Calculated properties

According to PBEsol, the band of the rock of CH3 bonded to Si (the highest in wavenumber of 3 such; 3 modes per cell) at the reacting site after the step SiMe3(NMe2) → SiMe3* + NMe2* on O/Ru(0001) at θ = 1/4 ML, hcp hollow sites, (2×2) (simulation cell of 1.0 nm²) (remark: not checked against measurements; the product may have lower forms) has an out-of-plane IR intensity per cell of 95 km/mol.